DFT results

With r2SCAN+U, we obtain for Sr2NiRhO6 in I4/m an E_f of -1.9 eV per atom.

With DFT (PBE), we obtain for Na2HfO3 in C2/m an E_f of -2.6 eV per atom.

Calculations on LiCaP in P63/mmc with LAK yield an E_f of -1.1 eV per atom.

With r2SCAN meta-GGA, we obtain for NaCdAs (sodium cadmium arsenide) in P4/nmm, tetragonal an E_f of -0.5 eV per atom.

Calculations on Li2Cu5S5 in R3m (no spin) with r2SCAN meta-GGA yield an E_f of -0.6 eV per atom.

With HSE06 hybrid DFT, we obtain for YSn2IF6 in R-3m, rhombohedral an E_f of -2.8 eV per atom.

Calculations on MnCr2SbO8 in Imm2, orthorhombic with r2SCAN+U yield an E_f of -2.0 eV per atom.

Calculations on La6Hg3Sb8 (lanthanum mercury antimonide) in C2, monoclinic with r2SCAN+rVV10 yield an E_f of -1.0 eV per atom.

With r2SCAN+U+rVV10, we obtain for Fe3Br5F2 in P2/m, monoclinic an E_f of -1.3 eV per atom.

With r2SCAN+rVV10, we obtain for Ba2OICl in C2/m, monoclinic an E_f of -2.7 eV per atom.

Calculations on Mn3CP in Cmcm, orthorhombic with r2SCAN meta-GGA yield an E_f of -0.3 eV per atom.

With r2SCAN meta-GGA, we obtain for cubic perovskite BaNbO3 in Pm-3m, cubic an E_f of -3.1 eV per atom.

Calculations on Ag3HgVO4 (silver mercury vanadium oxide) in P1, triclinic with r2SCAN meta-GGA yield an E_f of -1.2 eV per atom.

Calculations on VF2 in P42/mnm with r2SCAN+rVV10 yield an E_f of -3.1 eV per atom.

Calculations on intermetallic Zr4Ir7Sn6 in Im-3m, cubic with DFT (PBE) yield an E_f of -0.5 eV per atom.

Calculations on Na2La2SnSe5 (sodium lanthanum tin selenide) in C2/m, monoclinic with r2SCAN+rVV10 yield an E_f of -1.7 eV per atom.

Calculations on Cs2CaYbCl6 (cesium calcium ytterbium chloride) in Fm-3m, cubic with r2SCAN+rVV10 yield an E_f of -2.7 eV per atom.

With r2SCAN+U, we obtain for BeMnAl2O6 (beryllium manganese aluminum oxide) in P-1, triclinic an E_f of -2.8 eV per atom.

Calculations on KFe(CO3)2 in R-3, rhombohedral with r2SCAN meta-GGA yield an E_f of -1.7 eV per atom.

With r2SCAN meta-GGA, we obtain for Cs2Ag2F13 (cesium silver fluoride) in C2, monoclinic an E_f of -1.4 eV per atom.

With r2SCAN meta-GGA, we obtain for Rb2Os3O13 in C2 an E_f of -1.2 eV per atom.

With r2SCAN+rVV10, we obtain for NaTl3Cl4 (sodium thallium chloride) in I-43m, cubic an E_f of -1.4 eV per atom.

With DFT (PBE), we obtain for NaPrTe2 (sodium praseodymium telluride) in Fd-3m, cubic an E_f of -1.3 eV per atom.

With r2SCAN meta-GGA, we obtain for Cs4O(CO3) in Cmc21, orthorhombic an E_f of -1.6 eV per atom.

Calculations on calcite lutetium borate with r2SCAN+rVV10 yield an E_f of -3.4 eV per atom.

With r2SCAN+rVV10, we obtain for Al3SbO6 in P-3, trigonal an E_f of -2.9 eV per atom.

Calculations on disodium oxalate in Immm, orthorhombic with PBE0 yield an E_f of -1.6 eV per atom. In the lab, Na2C2O4 (P21/c) shows a formation enthalpy of -1318 kJ/mol (298 K).

Calculations on Tl2BaTe2 (thallium barium telluride) in R-3m, rhombohedral with r2SCAN+rVV10 yield an E_f of -1.0 eV per atom.

With r2SCAN+U, we obtain for La4Fe3O12 (lanthanum iron oxide) in R-3, rhombohedral an E_f of -2.7 eV per atom.

With r2SCAN+U, we obtain for Li4Fe3WO8 (lithium iron tungsten oxide) in C2, monoclinic an E_f of -2.0 eV per atom.

Calculations on KTi2F6 (potassium titanium fluoride) in Fm-3m, cubic with r2SCAN+U yield an E_f of -3.4 eV per atom.

Calculations on intermetallic TiVRhAl in F-43m, cubic with DFT (PBE) yield an E_f of -0.6 eV per atom.